First-principles data

Task: estimate the HSE06 result for ordered LiGa0.4Al0.6O2 (R3m).
Answer: computed E_g^dir 6.69 eV